DFT results

1. MgHg4Te5 [R3m, rhombohedral], (010)-oriented surface, 9.2 Å thick: HISS computed direct band gap 1.814 eV
2. trigonal BaSi2 [P-3m1], Ca substituting for Ba, 16.7% Ca: HSE06 average DOS within approximately ±0.4 eV of the Fermi level 0.184 states/eV per atom